C₃NTa₆ in R3
functional: DFT-r2SCAN
formation energy from the elements: -0.8 eV atom⁻¹

BaSb₂Sn in Pnma
functional: r2SCAN+rVV10
formation energy from the elements: -0.6 eV atom⁻¹

alpha-O₈P₂Sr₃
functional: DFT-HSE06
formation energy from the elements: -3.0 eV atom⁻¹
observed: formation enthalpy -4129 kJ/mol (298 K)

Zr8C2N3 in C2/m
functional: DFT-r2SCAN
formation energy from the elements: -1.2 eV atom⁻¹

BaCdK₂P₂ in Pmc2₁
functional: r2SCAN+rVV10
formation energy from the elements: -0.7 eV atom⁻¹

B1 CHf
functional: DFT-r2SCAN
formation energy from the elements: -1.1 eV atom⁻¹
observed: formation enthalpy -209.6 kJ/mol

Ca₂HoMoO₆ in P2₁/c
functional: DFT-r2SCAN
formation energy from the elements: -3.1 eV atom⁻¹

Cu₆Li₅O₂₈P₈ in P1̄
functional: r2SCAN+U
formation energy from the elements: -2.1 eV atom⁻¹

HfIr₂ in I4₁/amd
functional: DFT-r2SCAN
formation energy from the elements: -0.9 eV atom⁻¹

AuPO4 in C2/c
functional: DFT-r2SCAN
formation energy from the elements: -1.4 eV atom⁻¹

ordered Ba₀.₅Ca₀.₅Ga₂O₄ in P3̄1m
functional: HSEsol
formation energy from the elements: -2.4 eV atom⁻¹

Ag2CdSiTe2Se2 in C2
functional: r2SCAN+rVV10
formation energy from the elements: -0.3 eV atom⁻¹